Computed values

Tl4MnSnF12 (R-3m) was studied in HSE06, where its net magnetic moment μ equals 0.17 μB per atom.
trigonal Co$_3$NiGa$_2$ (P-3m1) was studied in BEEF-vdW, where its net magnetic moment μ equals 0.42 μB per atom.
Within r2SCAN+rVV10, trigonal Co$_2$Ga$_2$Se$_5$ (P-3m1) (external pressure of 3 GPa) is found to have a net magnetic moment μ of 0.22 μB per atom.
Within HSEsol, cubic Ba$_2$MnTeO$_6$ (Fm-3m) is found to have a net magnetic moment μ of 0.50 μB per atom.
Within r2SCAN+rVV10, Mn2GeBr6 (P-31m) (P-31m order with 33% unlike pairs) is found to have a net magnetic moment μ of 1.11 μB per atom.
Cs2RbFeF6 (I4/m) (spins alternating (110) planes) was studied in PBEsol, where its net magnetic moment μ equals 0.00 μB per atom.
Within PBEsol, tetragonal CoPtNi$_2$Cu$_4$ (I4mm) is found to have a net magnetic moment μ of 0.32 μB per atom.
Within PBEsol+SOC, MnCoGe (P63/mmc) is found to have a net magnetic moment μ of 0.93 μB per atom. In the lab, it shows a saturation moment per atom of 0.9 μB (Ni2In type).
triclinic CrPt$_4$ (P-1) (biaxially strained by -2.4% in the (100) plane) was studied in LDA, where its net magnetic moment μ equals 0.00 μB per atom.
tetragonal MgTaCo$_4$Ga$_2$ (P4/mmm) (+1.5% uniaxial deformation along [110]) was studied in OFR2, where its net magnetic moment μ equals 0.17 μB per atom.
Within BEEF-vdW, triclinic Zn$_2$CrS$_4$ (P1) (remark: not the ground state) is found to have a net magnetic moment μ of 0.14 μB per atom.
Within HSEsol, MnSnGe (I4mm) is found to have a net magnetic moment μ of 1.14 μB per atom.
Within DD-RSH-CAM, CdCr2SnO6 (R3) is found to have a net magnetic moment μ of 0.60 μB per atom.
monoclinic HfVSi$_4$C$_6$ (Cm) was studied in r2SCAN, where its net magnetic moment μ equals 0.08 μB per atom.
Within HSE12s, tetragonal Mn$_5$Ga$_2$Ge (I-4m2) (biaxially strained by +2% in the (001) plane) (remark: not the ground state) is found to have a net magnetic moment μ of 0.00 μB per atom.
Within r2SCAN, YMn3Al3GaO12 (R-3) (120° spin configuration) is found to have a net magnetic moment μ of 0.00 μB per atom.